When the MnP-type platinum monogermanide(210) surface [#62] is calculated with DFT (r2SCAN), the work function is 5.00 eV.

We ran DFT (r2SCAN) on Cu3Co6Se8 [#115] and found that its magnetic moment is 0.00 μB/atom.

When Sr2CuO3 [Immm] is calculated with DFT (r2SCAN), the density is 5.48 g/cm³, the energy above competing phases is -32 meV/atom and the cohesive energy is 4.99 eV/atom.

We ran DFT (r2SCAN) on KNaRuO4 [#52] and found that its magnetic moment is 0.00 μB/atom.